Simulation summary

compound	system	functional	remark	result
sublimation 1/2 Cd2(S2CNEt2)4(s) → CdC10H20N2S4(g)	molecular crystal, space group P21/c, 2 formula units per primitive cell	rev-vdW-DF2	this method missed its lab check on differences between like compounds; this functional's sublimation energies depend on the pseudopotentials	sublimation energy excluding zero-point and thermal contributions 168.8 kJ mol⁻¹; ΔH$_{sub}$(298 K) 165.3 kJ mol⁻¹
sublimation 1/2 Fe2(C4H14NSi2)4(s) → FeC8H28N2Si4(g) (C4H14NSi2 has SMILES C[SiH](C)[N-][SiH](C)C)	molecular crystal, space group P-1, 1 formula unit per primitive cell	rev-vdW-DF2	this method missed its lab check on differences between like compounds; the crystal's bond lengths may be wrong, to judge by measurements; this functional's sublimation energies depend on the pseudopotentials	sublimation energy excluding zero-point and thermal contributions 189.6 kJ mol⁻¹; enthalpy of sublimation at 298 K, estimated as the static sublimation energy minus 2RT 184.7 kJ mol⁻¹